[GGA-PBE] PbSnCl4 (R-3m): lattice constant a = 4.963 Å, lattice constant c = 24.30 Å, density = 4.496 g/cm³, mean distance to the nearest neighbour = 3.023 Å, shortest distance from Sn to its first shell of neighbours = 3.010 Å, longest distance from Sn to its first shell of neighbours = 3.030 Å
[GGA-PBE] Ag5CuSn2 (Pm), -3% uniaxial strain along [100]: lattice constant a = 4.995 Å, lattice constant b = 4.818 Å, lattice constant c = 6.168 Å, density = 9.400 g/cm³, mean distance to the nearest neighbour = 2.871 Å, shortest distance from Sn to its first shell of neighbours = 2.831 Å
[GGA-PBEsol] ordered Mg0.2Zn0.8O (P3m1), +1% uniaxial strain parallel to [1-100]: lattice constant a = 3.268 Å, lattice constant c = 25.90 Å, density = 5.109 g/cm³, mean distance to the nearest neighbour = 1.975 Å, shortest distance from Zn to its first shell of neighbours = 1.976 Å, longest distance from Zn to its first shell of neighbours = 1.988 Å
[PBE+D3(BJ)] BiSb3S2Te4 (Cm), -0.8% uniaxial strain parallel to [100]: lattice constant a = 19.37 Å, lattice constant b = 4.180 Å, lattice constant c = 7.240 Å, density = 6.567 g/cm³, mean distance to the nearest neighbour = 2.889 Å, shortest distance from Bi to its first shell of neighbours = 3.022 Å